First-principles data

Task: estimate the ωB97M-V//r²SCAN+rVV10 result for CH2 on an unpassivated Ge(100) wafer surface, p(2×2) with buckled dimers (coverage 0.78 per nm², reacted: its C on 2 Ge, inserted into a surface bond, and in the surface 1 Ge-Ge bond opened) (remark: the same calculation in r2SCAN+rVV10 missed its lab check; other products may be lower).
Answer: reactive adsorption energy from the gas (negative if exothermic) -4.25 eV

Task: estimate the ωB97M-V//r²SCAN+rVV10 result for Pt(MeCp)Me3 adsorbed on Si(100)-(2×1), with one OH and one H on each dimer, and every OH on the same side of the row (coverage 0.85 per nm², intact) (remark: not checked against measurements).
Answer: adsorption energy (negative if bound) -0.72 eV

Task: estimate the rev-vdW-DF2 result for single Fe atom on freestanding pristine monolayer TaS2 in the 1H phase (remark: the same calculation in r2SCAN+rVV10 missed its lab check).
Answer: binding energy (at its deepest site, against the free atom, positive if bound) 4.33 eV, energy relative to the free atom (at the transition state for passing through) -1.99 eV, energy relative to bulk Fe (at its deepest site) 0.70 eV and energy relative to bulk Fe (at the transition state for passing through) 3.05 eV

Q: What does r²SCAN+rVV10 give for hydroxylated β-Ga2O3(010) (starting terminal/bridging OH = 5.8/5.8 nm⁻²) with Br substituting for OH at a coverage of 8.7 Br nm⁻² (simulation cell with a 1.37 nm² cross-section parallel to the surface) (remark: a rebuilt layer, which a real surface needn't reach)?
A: The mean Bader charge before the modification (surface Ga bonded to 1 Br of the added atoms) is 1.96 e, the mean Bader charge after the modification (surface Ga bonded to 1 Br of the added atoms) is 1.85 e, the mean length of the intact back bonds to O before the modification (surface Ga bonded to 1 Br of the added atoms) is 1.879 Å and the mean length of the intact back bonds to O after the modification (surface Ga bonded to 1 Br of the added atoms) is 1.893 Å.

Q: What does HISS give for a nitrogen atom occupying a silicon lattice site (N_Si) in zincblende Si0.5Ge0.5 (atomically ordered alloy, net magnetization 1 μB/cell (q = 0), 0 μB/cell (q = -1), metastable structure at q = -1) (remark: the same atoms are lower as another defect; such values missed their lab check)?
A: The vertical emission energy if radiative (electron capture at charge 0) is 0.15 eV, the vertical photoionization energy (electron release from charge -1) is 0.22 eV, the vertical emission energy if radiative (hole capture at charge -1) is 1.13 eV and the vertical photoionization energy (hole release from charge 0) is 1.20 eV.

Q: What does LC-ωPBE-D3(BJ)/SMD//B3LYP-D4 give for the reaction in which H2O2 in water oxidizes the silicon–germanium bond of the SiGe model cluster SiH(OH)2-GeH3 (+3 explicit H₂O, c(etchant) = 1 mol/L, stepwise oxidation, alternative to the most favorable path found) (remark: this method missed its lab check; ωB97M-V's barriers for Ge and SiGe are far above those from measured etch rates)?
A: The Gibbs energy barrier at 25 °C (largest rise from the reactants or any minimum reached first) is 141.5 kJ/mol.

Q: What does r2SCAN give for a Zn atom (bonded to 4 O at 1.94 to 2.12 Å) in amorphous multicomponent oxide with In, Ga and Zn cations in a mole ratio of 3:1:2 (defect-free, melt-quenched sample 4) (remark: such values missed their lab check; a learned potential made the glass)?
A: The quadrupole coupling C_Q of ⁶⁷Zn is 18.0 MHz and the field-gradient asymmetry η is 0.78.

Task: estimate the optB88-vdW//PBE0-D3(BJ) result for the gas-phase reaction SiH2Br2 → SiBr2 + H2 (remark: the same calculation in ωB97M-V missed its lab check on main-group barriers).
Answer: activation enthalpy at 298 K (one step) 262.2 kJ/mol

Q: What does transition-state theory on optB88-vdW//r²SCAN+rVV10 give for the reaction C2H5O* + H* → EtOH at a full inhibitor layer of ethanol (bound by EtOH + OH* → C2H5O* + H2O; 3.4 per nm²) on amorphous SiO2 film surface with an areal OH density of 4.1/nm² (cell footprint 1.45 nm²) (remark: r2SCAN+rVV10 missed its lab check on layers' densities and losses; a lower path may exist; one patch of a glass that a learned potential made; the products lie above the transition state; the slab has a lower form)?
A: The Arrhenius activation energy of the forward reaction (250 °C) is 1.52 eV and the log10 of the rate constant of the forward reaction in s⁻¹ (250 °C) is -2.0.

Task: estimate the ωB97M-V//ωB97X-D3(BJ) result for gas-phase negative ion formation via e⁻ + AgCl(N2) → Ag(N2) + Cl⁻ (remark: not checked against measurements; a ligand is only loosely held, with no true bond).
Answer: thermochemical threshold energy at 0 K 0.19 eV

Task: estimate the PBEsol result for polar orthorhombic (Pca21) Hf0.5Zr0.5O2 with Ba on 6.25% of the cation sites and compensating vacancies on 3.12% of the O sites ((111) film at -2% biaxial strain, one quasi-random Hf15Zr15Ba2O62 cell) (remark: not checked against measurements).
Answer: lattice constant a 5.248 Å, lattice constant b 5.001 Å and lattice constant c 5.085 Å

Task: estimate the LAK on r²SCAN geometries result for a Ga atom (bonded to 5 O; 3.26 Å from the defect) at an O vacancy holding two H (charge 0; as two H on metals; the missing O was bonded to 2 In, 1 Ga and 1 Zn; nearest metals Ga at 1.7 Å, Zn at 2.0 Å, In at 2.2 Å, In at 2.6 Å and Zn at 3.3 Å) in a-InGaZnO4 (cooling rate 3 K/ps) (remark: such values missed their lab check; a learned potential made the glass).
Answer: quadrupole coupling C_Q of ⁷¹Ga 15.8 MHz

Q: What does r²SCAN ΔSCF on r²SCAN+rVV10 geometries give for a surface W atom (bonded to 10 W, and to C of the adsorbate; level with the adsorbate-free surface's top heavy atom; one of 2 alike) beside the adsorbed product of the step AlMe3 → AlMe2* + Me* on adsorbate-free W(110) (adsorbed at a surface density of 0.88 × 10¹⁴ per cm²) (remark: its lab check passed, but had no case like this; the product may have lower forms)?
A: The core-level W 4f7/2 binding energy (from the Fermi level, calibrated to one measured line) is 31.20 eV, the core-level W 4f7/2 binding-energy shift (relative to the substrate's own line) is -0.19 eV, the initial-state part of the W 4f7/2 shift (relative to the substrate's own line) is -0.08 eV and the final-state (screening) part of the W 4f7/2 shift (relative to the substrate's own line) is -0.11 eV.

Q: What does LDA give for Y-substituted wurtzite Al0.83Sc0.17N (4.17% cation-site substitution) (stress-free, single Al38Sc8Y2N48 special quasirandom structure, collective polarization reversal through the hexagonal-BN-like intermediate)?
A: The spontaneous polarization (half the charge switched along c) is 120.7 μC/cm².

Q: What does CCSD(T)//PBE0-D3(BJ) give for the gas-phase reaction SiMe3(SH) → SiMe3 + SH (remark: not checked against measurements)?
A: The bond dissociation enthalpy at 298 K is 391.3 kJ/mol.

Q: What does PBE0-D3(BJ)//ωB97X-D3(BJ) give for the gas-phase dissociative electron attachment e⁻ + RuOCl4 → RuOCl3 + Cl⁻ (remark: not checked against measurements)?
A: The thermochemical threshold energy at 0 K is -2.01 eV.